Simulation summary

r2SCAN+SOC run on Ga3La3Ge [Imm2, #44] finished: mean density of states in a window of roughly ±0.4 eV centred on EF = 0.667 states/eV per atom